Relaxed structures from a DFT study of one impact of a neutral 15 eV Ar atom on bare amorphous Al2O3; incident along the normal, on a line that passes 0.79 Å from O 0.6 Å below the top and 0.88 Å from Al 1.2 Å below the top

They can include metastable forms, forms that only their symmetry keeps from distorting, and reference structures, such as a clean host or a free molecule. Many lattices were held, and may come from another functional. Learned potentials proposed many of the starting structures, and made any amorphous part.

A slab (72 Al, 12 H and 114 O atoms), relaxed in r2SCAN with the first 60 atoms held:
198
Lattice="10.2898 10.699 0 -10.437 10.699 0 0 0 24.1" pbc="T T F"
H 0.559 4.656 2
H 0.485 15.355 2
H -0.83 11.412 2.199
H 9.533 11.412 2.199
H -4.731 10.403 2.731
H 5.632 10.403 2.731
O 0.467 5.129 2.829
O -0.616 10.666 2.761
O 9.748 10.666 2.761
O 0.393 15.828 2.829
H -1.147 6.821 3.071
H -1.221 17.52 3.071
O -5.282 10.394 3.52
O 5.081 10.394 3.52
H -4.587 14.024 3.611
H 5.776 14.024 3.611
O -1.696 6.339 3.703
H -9.363 10.731 3.696
H 1 10.731 3.696
O -1.77 17.038 3.703
O -0.469 2.857 3.856
O -3.055 9.059 3.923
O 7.309 9.059 3.923
O -0.542 13.556 3.856
O -3.043 11.811 4.008
O 7.321 11.811 4.008
O -5.227 13.43 4.013
O 5.137 13.43 4.013
O 2.407 3.369 4.13
Al -0.915 4.684 4.081
Al 1.776 5.05 4.104
O 2.843 6.349 4.106
Al -1.723 10.293 4.097
Al 8.641 10.293 4.097
O 2.334 14.068 4.13
Al -0.988 15.383 4.081
Al 1.702 15.749 4.104
O 2.77 17.048 4.106
O -8.729 11.228 4.281
O 1.634 11.228 4.281
Al 1.059 2.227 4.485
Al 0.985 12.926 4.485
O -2.481 4.029 4.639
Al -4.743 11.76 4.626
Al 5.621 11.76 4.626
O -2.555 14.728 4.639
O -0.754 8.793 4.656
O -0.828 19.492 4.656
Al -1.891 2.212 4.85
Al -4.665 9.097 4.78
Al 5.698 9.097 4.78
Al -1.964 12.911 4.85
Al -2.292 7.673 4.858
Al -2.366 18.371 4.858
O -6.587 9.044 5.201
O 3.776 9.044 5.201
O 0.419 4.942 5.326
Al -6.573 13.875 5.336
Al 3.79 13.875 5.336
O 0.345 15.641 5.326
Al 3.132 7.387 5.438
O -1.054 11.41 5.421
O 9.31 11.41 5.421
Al 3.059 18.086 5.438
Al -7.435 10.632 5.489
Al 2.929 10.632 5.489
O -6.409 12.057 5.499
O 3.954 12.057 5.499
O -4.012 7.581 5.574
O 6.351 7.581 5.574
O -4.403 10.433 5.983
O 5.96 10.433 5.983
Al -3.476 4.163 6.123
Al -3.549 14.862 6.123
O 0.818 2.31 6.235
Al -0.061 8.274 6.166
O 0.744 13.009 6.235
O -5.292 14.856 6.188
O 5.071 14.856 6.188
Al -0.135 18.973 6.166
O -1.344 7.098 6.376
O 1.597 7.63 6.353
O -1.418 17.797 6.376
O 1.523 18.329 6.353
O -2.811 13.26 6.54
O 7.553 13.26 6.54
O 2.746 4.047 6.618
O 2.672 14.746 6.618
Al 0.213 0.588 6.745
O -6.249 6.627 6.655
O 4.114 6.627 6.655
Al 0.139 11.287 6.745
Al 0.971 4.005 6.772
Al 0.898 14.704 6.772
O -8.428 10.646 6.958
O 1.935 10.646 6.958
O -3.082 5.535 7.122
O -3.156 16.234 7.122
Al -4.493 6.855 7.194
Al 5.87 6.855 7.194
O -0.395 9.604 7.26
O -0.469 20.303 7.26
Al 4.014 4.943 7.6
Al 3.94 15.642 7.6
Al -4.477 10.112 7.694
Al 5.886 10.112 7.694
Al -1.413 6.017 7.787
Al -1.487 16.716 7.787
O -0.198 4.603 8.008
Al -2.333 12.527 8.02
Al 8.03 12.527 8.02
O -0.272 15.302 8.008
Al 1.836 7.195 8.081
Al 1.762 17.894 8.081
O -0.573 1.373 8.192
O -4.08 8.403 8.182
O 6.284 8.403 8.182
O -0.647 12.072 8.192
O -3.169 11.054 8.481
O 7.194 11.054 8.481
O 2.459 5.638 8.623
O -5.163 5.95 8.642
O 5.201 5.95 8.642
O 0.12 7.364 8.575
O -5.964 10.538 8.581
O 4.4 10.538 8.581
O 2.386 16.337 8.623
O 0.047 18.063 8.575
Al -7.834 10.365 8.683
Al 2.529 10.365 8.683
O -5.863 14.177 8.698
O 4.5 14.177 8.698
Al -0.28 9.05 8.935
Al -0.354 19.749 8.935
O -7.801 8.53 8.958
O 2.562 8.53 8.958
O -8.088 12.185 9.23
O 2.275 12.185 9.23
O -2.845 13.477 9.444
O 7.519 13.477 9.444
Al 0.604 1.372 9.542
O -1.823 5.812 9.51
Al 0.53 12.071 9.542
O -1.897 16.511 9.51
O -9.589 10.315 9.578
O 0.775 10.315 9.578
O -1.813 9.063 9.82
O 8.551 9.063 9.82
Al -6.936 13.33 9.832
Al 3.428 13.33 9.832
Al -4.511 13.956 9.847
Al 5.852 13.956 9.847
Al -0.483 4.606 9.902
Al -3.461 8.354 9.854
Al 6.902 8.354 9.854
Al -0.557 15.304 9.902
O -0.002 2.861 10.231
Al -2.575 10.637 10.169
Al 7.788 10.637 10.169
O -0.075 13.56 10.231
Al 2.387 5.385 10.392
Al -5.243 6.052 10.363
Al 5.12 6.052 10.363
Al -5.591 10.738 10.364
Al 4.772 10.738 10.364
Al 2.313 16.084 10.392
O -5.436 12.504 10.509
O 4.928 12.504 10.509
O -4.086 9.868 10.625
O 6.277 9.868 10.625
O 0.7 5.567 10.817
Al -7.651 8.373 10.781
Al 2.712 8.373 10.781
O 0.626 16.266 10.817
Al -1.635 2.616 10.922
O 2.958 3.869 10.857
O -4.275 4.65 10.903
O 3.529 6.701 10.891
O -3.922 7.074 10.864
O 6.441 7.074 10.864
Al -1.709 13.315 10.922
O 2.884 14.568 10.857
O -4.349 15.349 10.903
O 3.455 17.4 10.891
O -6.912 9.907 11.035
O 3.452 9.907 11.035
Al -2.648 5.723 11.151
O -1.772 11.656 11.241
O 8.591 11.656 11.241
Al -2.722 16.422 11.151
O -1.674 4.23 11.442
O -1.747 14.929 11.442
O 1.188 8.144 11.547
O 1.114 18.843 11.547
Al -0.017 6.98 11.593
Al -0.09 17.679 11.593
O -1.6 6.81 12.085
O -1.674 17.509 12.085

A slab after an impact (72 Al, 12 H and 114 O atoms), relaxed in r2SCAN with the first 60 atoms held:
198
Lattice="10.2898 10.699 0 -10.437 10.699 0 0 0 24.1" pbc="T T F"
H 0.559 4.656 2
H 0.485 15.355 2
H -0.83 11.412 2.199
H 9.533 11.412 2.199
H -4.731 10.403 2.731
H 5.632 10.403 2.731
O 0.467 5.129 2.829
O -0.616 10.666 2.761
O 9.748 10.666 2.761
O 0.393 15.828 2.829
H -1.147 6.821 3.071
H -1.221 17.52 3.071
O -5.282 10.394 3.52
O 5.081 10.394 3.52
H -4.587 14.024 3.611
H 5.776 14.024 3.611
O -1.696 6.339 3.703
H -9.363 10.731 3.696
H 1 10.731 3.696
O -1.77 17.038 3.703
O -0.469 2.857 3.856
O -3.055 9.059 3.923
O 7.309 9.059 3.923
O -0.542 13.556 3.856
O -3.043 11.811 4.008
O 7.321 11.811 4.008
O -5.227 13.43 4.013
O 5.137 13.43 4.013
O 2.407 3.369 4.13
Al -0.915 4.684 4.081
Al 1.776 5.05 4.104
O 2.843 6.349 4.106
Al -1.723 10.293 4.097
Al 8.641 10.293 4.097
O 2.334 14.068 4.13
Al -0.988 15.383 4.081
Al 1.702 15.749 4.104
O 2.77 17.048 4.106
O -8.729 11.228 4.281
O 1.634 11.228 4.281
Al 1.059 2.227 4.485
Al 0.985 12.926 4.485
O -2.481 4.029 4.639
Al -4.743 11.76 4.626
Al 5.621 11.76 4.626
O -2.555 14.728 4.639
O -0.754 8.793 4.656
O -0.828 19.492 4.656
Al -1.891 2.212 4.85
Al -4.665 9.097 4.78
Al 5.698 9.097 4.78
Al -1.964 12.911 4.85
Al -2.292 7.673 4.858
Al -2.366 18.371 4.858
O -6.587 9.044 5.201
O 3.776 9.044 5.201
O 0.419 4.942 5.326
Al -6.573 13.875 5.336
Al 3.79 13.875 5.336
O 0.345 15.641 5.326
O -1.046 11.394 5.428
O 9.311 11.417 5.435
Al 3.058 18.098 5.413
Al 3.133 7.37 5.478
O -4.034 7.537 5.513
Al -7.431 10.632 5.506
Al 2.94 10.635 5.482
O -6.414 12.062 5.495
O 3.96 12.059 5.487
O 6.361 7.591 5.595
O -4.391 10.438 5.964
O 5.953 10.431 5.986
Al -3.542 4.117 6.054
Al -0.028 8.272 6.147
Al -3.529 14.867 6.147
O 0.8 2.35 6.241
O 0.752 13 6.233
O -5.281 14.849 6.197
O 5.028 14.868 6.169
Al -0.14 18.957 6.163
O 1.519 18.323 6.292
O -1.319 7.116 6.405
O -1.433 17.786 6.368
O 1.602 7.603 6.485
O 7.486 13.222 6.476
O -2.765 13.274 6.545
O 2.74 4.087 6.633
O 2.665 14.74 6.623
O -6.292 6.635 6.664
O 4.148 6.624 6.672
Al 0.163 11.286 6.743
Al 0.239 0.584 6.755
Al 0.968 4.047 6.775
Al 0.896 14.697 6.773
O -3.168 5.482 7.035
O -8.425 10.662 6.965
O 1.984 10.658 6.972
Al -4.535 6.881 7.173
Al 5.904 6.858 7.22
O -3.135 16.222 7.182
O -0.312 9.572 7.274
O -0.456 20.294 7.253
Al 4.041 4.947 7.626
Al 3.927 15.65 7.616
Al -1.64 6.017 7.725
Al -4.445 10.12 7.682
Al 5.916 10.105 7.698
Al -1.444 16.729 7.813
Al 8.036 12.474 7.914
O -0.257 4.791 8.034
Al -2.302 12.548 8.036
O -0.264 15.274 8.022
Al 1.811 17.854 8.003
O -4.027 8.413 8.068
O -0.563 1.382 8.184
O 6.306 8.411 8.22
O -0.613 12.049 8.201
Al 1.942 7.288 8.25
O 7.273 11.003 8.432
O -5.961 10.549 8.489
O -3.179 11.106 8.47
O 0.073 18.004 8.46
O 4.497 10.628 8.632
O 2.396 16.312 8.626
O 2.52 5.671 8.691
O -5.173 6 8.654
O 5.235 5.959 8.664
Al -7.805 10.359 8.714
Al 2.629 10.424 8.691
O -5.843 14.182 8.709
O 4.527 14.212 8.692
O -7.802 8.496 8.887
Al -0.275 19.679 8.902
O 2.8 8.612 9.028
Al -0.221 9.187 8.985
O 0.355 7.53 9.098
O 2.356 12.247 9.219
O -2.244 6.586 9.252
O -8.092 12.162 9.254
O 7.505 13.488 9.287
O -2.809 13.534 9.433
O -9.558 10.26 9.547
Al 0.611 12.12 9.514
Al 0.58 1.292 9.601
O 0.902 10.383 9.59
O -1.823 16.552 9.559
Al -3.225 8.16 9.683
Al -0.052 4.641 9.844
O 8.649 9.026 9.815
O -1.743 9.203 9.814
Al -6.914 13.296 9.833
Al 5.896 14.043 9.807
Al 6.975 8.396 9.88
Al 3.501 13.364 9.866
Al -4.487 13.961 9.865
Al -0.523 15.297 9.925
O 0.215 2.938 10.095
Al 7.973 10.645 10.072
Al -2.668 10.639 10.186
O -0.057 13.542 10.248
Al -5.567 10.702 10.273
Al -5.199 6.143 10.391
Al 5.251 6.079 10.38
Al 4.925 10.818 10.409
Al 2.351 16.095 10.399
Al 2.593 5.425 10.489
O -4.124 9.764 10.481
O -5.396 12.472 10.48
O 5.03 12.59 10.537
Al -1.512 2.769 10.567
O 6.459 9.967 10.648
Al -7.659 8.375 10.71
O 0.667 16.262 10.832
O 3.055 3.853 10.883
O -1.537 4.467 10.857
O -4.162 4.729 10.855
O 0.915 5.631 10.863
O 6.556 7.103 10.884
Al 2.924 8.453 10.881
O -6.997 9.965 10.85
O 8.97 11.779 10.869
Al -1.708 13.314 10.929
O 2.943 14.594 10.885
O -4.278 15.356 10.933
O 3.461 17.43 10.888
Al -2.571 5.95 10.975
O 3.705 6.74 10.964
O -3.952 7.198 10.969
Al 0.16 7.222 11.172
O 3.691 9.959 11.178
Al -2.641 16.43 11.203
O -1.923 11.687 11.278
O -1.684 14.931 11.455
O 1.102 18.86 11.475
Al -0.053 17.656 11.641
O 1.426 8.224 11.65
O -1.383 6.932 11.8
O -1.609 17.473 12.208

A slab after an impact (72 Al, 12 H and 114 O atoms), relaxed in r2SCAN with the first 60 atoms held:
198
Lattice="10.2898 10.699 0 -10.437 10.699 0 0 0 24.1" pbc="T T F"
H 0.559 4.656 2
H 0.485 15.355 2
H -0.83 11.412 2.199
H 9.533 11.412 2.199
H -4.731 10.403 2.731
H 5.632 10.403 2.731
O 0.467 5.129 2.829
O -0.616 10.666 2.761
O 9.748 10.666 2.761
O 0.393 15.828 2.829
H -1.147 6.821 3.071
H -1.221 17.52 3.071
O -5.282 10.394 3.52
O 5.081 10.394 3.52
H -4.587 14.024 3.611
H 5.776 14.024 3.611
O -1.696 6.339 3.703
H -9.363 10.731 3.696
H 1 10.731 3.696
O -1.77 17.038 3.703
O -0.469 2.857 3.856
O -3.055 9.059 3.923
O 7.309 9.059 3.923
O -0.542 13.556 3.856
O -3.043 11.811 4.008
O 7.321 11.811 4.008
O -5.227 13.43 4.013
O 5.137 13.43 4.013
O 2.407 3.369 4.13
Al -0.915 4.684 4.081
Al 1.776 5.05 4.104
O 2.843 6.349 4.106
Al -1.723 10.293 4.097
Al 8.641 10.293 4.097
O 2.334 14.068 4.13
Al -0.988 15.383 4.081
Al 1.702 15.749 4.104
O 2.77 17.048 4.106
O -8.729 11.228 4.281
O 1.634 11.228 4.281
Al 1.059 2.227 4.485
Al 0.985 12.926 4.485
O -2.481 4.029 4.639
Al -4.743 11.76 4.626
Al 5.621 11.76 4.626
O -2.555 14.728 4.639
O -0.754 8.793 4.656
O -0.828 19.492 4.656
Al -1.891 2.212 4.85
Al -4.665 9.097 4.78
Al 5.698 9.097 4.78
Al -1.964 12.911 4.85
Al -2.292 7.673 4.858
Al -2.366 18.371 4.858
O -6.587 9.044 5.201
O 3.776 9.044 5.201
O 0.419 4.942 5.326
Al -6.573 13.875 5.336
Al 3.79 13.875 5.336
O 0.345 15.641 5.326
O -1.048 11.38 5.434
Al 2.966 18.155 5.367
Al 3.131 7.355 5.502
Al -7.422 10.641 5.522
Al 2.932 10.635 5.483
O -6.415 12.064 5.466
O 3.962 12.056 5.493
O -4.072 7.54 5.606
O 6.353 7.584 5.597
O 9.165 11.415 5.628
O 5.955 10.401 5.99
O -4.41 10.453 5.978
Al -3.546 3.978 6.099
O 5.021 14.982 6.124
O 0.824 2.343 6.236
Al -0.054 8.215 6.159
O 0.751 12.996 6.23
O -5.265 14.811 6.23
Al -3.517 14.855 6.153
Al -0.171 19.036 6.225
O 7.157 12.949 6.275
O 1.485 18.463 6.256
O -1.379 7.059 6.37
O -1.453 17.856 6.403
O 1.589 7.547 6.513
O 2.779 4.062 6.644
O -2.74 13.273 6.55
O 2.68 14.721 6.63
O 4.137 6.602 6.709
Al 1.021 4.065 6.756
O -6.516 6.819 6.782
Al 0.163 11.255 6.756
Al 0.906 14.692 6.777
Al 0.361 0.716 6.979
O 1.972 10.641 6.969
O -8.322 10.78 7.048
Al 8.05 11.722 7.102
Al 5.909 6.836 7.239
Al -4.81 7.174 7.243
O -3.104 16.215 7.163
O -2.748 4.778 7.323
O -0.304 9.515 7.299
O -0.453 20.434 7.268
Al 3.965 15.582 7.637
Al 4.066 4.892 7.699
Al -1.559 5.908 7.711
Al 5.794 9.998 7.703
Al -4.436 10.264 7.726
Al -1.436 16.743 7.797
O 0.045 4.979 7.938
O -0.872 1.603 8.047
O -0.244 15.316 8.006
Al 1.989 17.927 7.951
O -4.154 8.558 8.142
Al -2.253 12.597 8.061
O 7.275 10.743 8.242
O -0.586 12.047 8.205
Al 1.974 7.21 8.287
O 6.25 8.355 8.263
O 0.203 18.134 8.427
O -5.108 5.995 8.524
O -3.128 11.162 8.508
O -5.886 10.692 8.624
O 2.439 16.323 8.62
O 5.285 5.901 8.67
Al 2.602 10.41 8.701
O 4.453 10.618 8.662
O 4.561 14.178 8.737
O 2.603 5.616 8.819
Al -7.683 10.392 8.789
O -5.826 14.147 8.829
O -7.613 8.542 8.915
Al -0.257 19.76 8.925
O 2.79 8.585 9.034
Al -0.183 9.124 9.02
O -2.276 6.742 9.054
O 0.398 7.461 9.176
O 2.332 12.242 9.205
O -9.449 10.333 9.413
O -2.736 13.606 9.442
Al 0.603 12.116 9.543
O -1.75 16.632 9.543
Al -1.27 2.625 9.613
O 0.906 10.368 9.599
O 0.588 2.921 9.654
Al 0.245 4.622 9.685
Al -3.203 8.209 9.691
O 7.33 12.808 9.667
O -1.7 9.221 9.834
O 8.698 9.246 9.825
O -7.843 12.007 9.813
Al 7.061 8.587 9.892
Al 3.453 13.369 9.884
Al 5.929 13.815 9.885
Al -4.394 14.038 9.928
Al -0.466 15.36 9.916
Al 7.945 11.015 9.96
Al 0.837 1.226 10.123
O -1.458 4.348 10.059
Al -6.757 13.31 10.11
Al -2.575 10.676 10.219
O 0 13.602 10.222
Al -5.122 6.066 10.299
Al 5.354 6.188 10.371
Al -5.464 10.746 10.428
Al 2.381 16.11 10.385
Al 4.896 10.823 10.464
Al 2.723 5.408 10.639
Al -2.505 5.791 10.633
O -4.012 9.807 10.582
O 6.514 10.152 10.625
O -0.884 1.14 10.656
O -4.055 4.655 10.674
Al -7.492 8.339 10.744
O -5.193 12.526 10.655
O 4.849 12.566 10.66
O 6.657 7.23 10.848
O 0.711 16.335 10.82
O 1.02 5.5 10.95
O -3.899 7.124 10.865
Al 2.922 8.422 10.903
Al -1.629 13.387 10.938
O 2.894 14.596 10.891
O -4.177 15.469 10.95
O 3.562 17.373 10.857
O 3.799 6.776 11.006
O 3.252 3.888 11.14
Al 0.204 7.081 11.142
O -6.777 9.856 11.057
O 3.718 9.892 11.227
Al -2.56 16.535 11.196
O -1.768 11.74 11.254
O -1.616 15.009 11.445
O 1.223 18.913 11.457
O -1.349 6.623 11.626
Al 0.035 17.74 11.631
O 1.422 8.133 11.661
O -1.521 17.559 12.201
